Al(CH<sub>3</sub>)I<sub>2</sub> adsorbed on the (110) facet of Al<sub>3</sub>Ta with Al as the terminating layer; rev-vdW-DF2; d<sub>min</sub>(Al–Ta), adsorbate Al to surface Ta: 2.78 angstrom; minimum Al-Al bond length between adsorbate and surface: 2.94 angstrom; d<sub>min</sub>(I–Al), adsorbate I to surface Al: 2.75 angstrom; intra-adsorbate Al–C bond length: 1.99 angstrom; intra-adsorbate C–H bond length: 1.10 angstrom; longest intra-adsorbate Al-I bond length: 2.85 angstrom